First-principles data

Formula  Symmetry  System  Method  Share of the lattice thermal conductivity that is tunnelling between modes at 300 K by the Boltzmann equation in a learned potential [%]  Share of the heat-carrying phonons' scattering that is by four-phonon collisions at 300 K by the Boltzmann equation in a learned potential [%]  Free path beyond which half of the heat is carried at 300 K by the Boltzmann equation in a learned potential [nm]  Mean lattice thermal conductivity in grains of 20 nm at 300 K by the Boltzmann equation in a learned potential [W/(m K)]
AlRhO3  R3c  temperature: 300, grain: 20  Boltzmann equation in PET-MAD, on a structure that the potential relaxed and DFT didn't  1  3  92.8  8.5